Simulation summary

We ran r2SCAN+U on ScCoAg2F7 [Imma, orthorhombic] and found that its dω/dP of the highest-frequency phonon is 7.3 cm-1/GPa, its mode Grüneisen parameter γ of the highest optical phonon is 0.98, its minimum of −∂ln ωi/∂ln V over modes with ωi ≥ 50 cm-1 is -2.0 and its incompressibility is 74 GPa.

We ran HSE06 + SOC on conduction electrons in Ga3AgAs2Se2 [P-4m2, tetragonal] and found that its 300 K Seebeck coefficient when doped to 1e+18 carriers per cubic centimeter is -189 μV K⁻¹ and its 300 K Seebeck coefficient when doped to 1e+19 carriers per cubic centimeter is -61 μV K⁻¹.

We ran r2SCAN+U on VCaO3 [C2/c, monoclinic] (remark: has imaginary modes; may be too low, without LO-TO splitting) and found that its upper limit of the phonon spectrum is 789 1/cm.

We ran DFT-r2SCAN on BaTeO4 [P21/c] and found that its static dielectric constant is 10.0.

When Sr3GeN3 [R-3, rhombohedral] is calculated with r2SCAN + SOC (remark: The undoped crystal's own electrons and holes change the coefficient by 10 μV/K or more up to 10¹⁹ per cm³ at 600 K and up to 10²⁰ at 900 K, and the second set's often at heavier doping and lower temperature too. Those values, of which some even have their sign reversed, hang on the gap, and on giving electrons and holes the same relaxation time. r2SCAN usually makes a gap too narrow. HSE06 gives these bands a gap of 0.79 eV), the thermoelectric power of the undoped crystal at 300 K is -11 μV K⁻¹, the thermoelectric power of the undoped crystal at 600 K is -33 μV K⁻¹ and the thermoelectric power of the undoped crystal at 900 K is -45 μV K⁻¹.

We ran DFT-r2SCAN on Nd2Sn2O7 [Fd-3m] (at 300 K) and found that its cubic force at classical thermal amplitudes (% of harmonic) is 14, its percentage contribution of four-phonon processes to the scattering of heat-carrying phonons is 9 and its percentage contribution of tunneling to thermal conductivity is 7.

When SnLa2S5 [Pbam, orthorhombic] (at T = 600 K) is calculated with DFT-r2SCAN, the phonon frequency below which 50% of the heat is carried is 60 1/cm and the phonon frequency below which 90% of the heat is carried is 159 1/cm.

We ran DFT-r2SCAN on CaTi(BO3)2 [R-3] and found that its shortest B–O distance is 1.37 angstrom, its shortest Ti–O distance is 1.96 angstrom and its shortest Ca–O distance is 2.39 angstrom.

We ran DFT-r2SCAN on Ba2TiO4 [P21/c] (at 300 K) and found that its cubic force at classical thermal amplitudes (% of harmonic) is 17, its percentage contribution of four-phonon processes to the scattering of heat-carrying phonons is 12 and its percentage contribution of tunneling to thermal conductivity is 29.

When electrons in Ag4ZrSe4 [I-42m] is calculated with HSE06 + SOC, the 300 K Seebeck coefficient when doped to 1e+18 carriers per cubic centimeter is -360 μV K⁻¹, the 300 K Seebeck coefficient when doped to 1e+19 carriers per cubic centimeter is -174 μV K⁻¹ and the 300 K Seebeck coefficient when doped to 1e+20 carriers per cubic centimeter is -51 μV K⁻¹.

When CoGeO3 [C2/c] (at 300 K) is calculated with r2SCAN+U, the lattice thermal conductivity κL is 9.0 W/m-K, the kL (no isotope scattering) is 9.1 W/m-K, the phonon thermal conductivity κph in grains of size 100 nm is 5.4 W/m-K, the phononic thermal diffusivity is 3.2 mm²/s, the volumetric heat capacity at constant volume is 2.77 MJ/(m³ K) and the anharmonic phonon linewidth as a percentage of phonon frequency (weighted by heat capacity) is 1.5.

When A15 IrV3 [Pm-3n, cubic] is calculated with DFT-r2SCAN, the average on-site harmonic force constant for vanadium is 193 N/m and the average on-site harmonic force constant for iridium is 243 N/m.

When Ba6N2Te3 [R-3c] is calculated with r2SCAN+rVV10, the energy above the convex hull is 0.0 meV atom⁻¹, the crystal binding energy relative to isolated atoms is 4.29 eV per atom, the mass density is 5.52 g/cc and the heat of formation with spin-orbit effects included is -1.515 eV per atom.

We ran DFT-r2SCAN on NdHF10B2 [P2_1/m, monoclinic] and found that its high-frequency dielectric constant is 1.99, its ionic dielectric constant is 3.46, its refractive index is 1.41, its optical birefringence is 0.008, its sub-gap reflectivity R is 0.029 and its αel is 10.0 Å³ per formula unit.

When holes in Cs2Hg3S4 [Ibam] is calculated with r2SCAN + SOC (remark: The holes are so heavy that they may hop rather than move in bands, which the calculation assumes), the 300 K Seebeck coefficient when doped to 1e+18 carriers per cubic centimeter is 726 μV K⁻¹, the 300 K Seebeck coefficient when doped to 1e+19 carriers per cubic centimeter is 528 μV K⁻¹, the 300 K Seebeck coefficient when doped to 1e+20 carriers per cubic centimeter is 332 μV K⁻¹ and the 300 K Seebeck coefficient when doped to 1e+21 carriers per cubic centimeter is 151 μV K⁻¹.

When ordered Mg0.25Zn0.75S [P-43m, cubic] (at T = 300 K) is calculated with DFT-r2SCAN, the cubic force at classical thermal amplitudes (% of harmonic) is 20, the percentage contribution of four-phonon processes to the scattering of heat-carrying phonons is 12 and the percentage contribution of tunneling to thermal conductivity is 1.

We ran HSE06 + SOC on electrons in BiF5 [I4/m] and found that its peak thermoelectric power factor per relaxation time at 300 K is 3.9 ×10¹⁰ W/(m K² s), its peak thermoelectric power factor per relaxation time at 600 K is 11 ×10¹⁰ W/(m K² s) and its peak thermoelectric power factor per relaxation time at 900 K is 19 ×10¹⁰ W/(m K² s).

When conduction electrons in HfMgO3 [R-3, rhombohedral] is calculated with HSE06 + SOC, the peak thermoelectric power factor per relaxation time at 300 K is 37 ×10¹⁰ W/(m K² s), the peak thermoelectric power factor per relaxation time at 600 K is 48 ×10¹⁰ W/(m K² s) and the peak thermoelectric power factor per relaxation time at 900 K is 51 ×10¹⁰ W/(m K² s).

We ran DFT-r2SCAN on hexagonal ZnLiSb [P6_3mc, hexagonal] and found that its percentage change in lattice constant a for a volume change of 1% is 0.31 and its percent c-axis strain at 1% volumetric strain is 0.38.

We ran DFT-r2SCAN on Mg5CaS6 [C2/m, monoclinic] (at T = 300 K) and found that its a-axis lattice thermal conductivity of a single 100 nm grain is 4.8 W/m-K, its lattice thermal conductivity κL of an individual 100 nm crystallite along the b axis is 4.3 W/m-K and its lattice contribution to the thermal conductivity along c within one grain of size 100 nm is 4.8 W/m-K.

When Hf4AlC3 [P63/mmc] is calculated with DFT-r2SCAN, the average on-site harmonic force constant for hafnium is 280 N/m, the average on-site harmonic force constant for aluminum is 78 N/m and the average on-site harmonic force constant for carbon is 239 N/m.

When Sn2Ca6NH [Fm-3m, cubic] is calculated with DFT-r2SCAN, the average on-site harmonic force constant for calcium is 82 N/m, the average on-site harmonic force constant for tin is 62 N/m, the average on-site harmonic force constant for nitrogen is 144 N/m and the average on-site harmonic force constant for hydrogen is 31 N/m.

We ran r2SCAN+rVV10 and r2SCAN on PrRb2Cl5 [Pnma, orthorhombic] and found that its electron Fröhlich coupling constant is 8.63 and its effective longitudinal optical phonon frequency is 24 meV.

When conduction electrons in LaAs2 [P2_1/c, monoclinic] is calculated with r2SCAN + SOC (remark: The undoped crystal's own electrons and holes change the coefficient by 10 μV/K or more up to 10¹⁸ per cm³ at 300 K, up to 10¹⁹ at 600 K and up to 10²⁰ at 900 K, and the second set's often at heavier doping and lower temperature too. Those values hang on the gap, and on giving electrons and holes the same relaxation time. r2SCAN usually makes a gap too narrow. HSE06 gives these bands a gap of 0.37 eV), the 600 K Seebeck coefficient when doped to 1e+18 carriers per cubic centimeter is -71 μV K⁻¹, the 600 K Seebeck coefficient when doped to 1e+19 carriers per cubic centimeter is -271 μV K⁻¹, the 600 K Seebeck coefficient when doped to 1e+20 carriers per cubic centimeter is -183 μV K⁻¹ and the 600 K Seebeck coefficient when doped to 1e+21 carriers per cubic centimeter is -60 μV K⁻¹.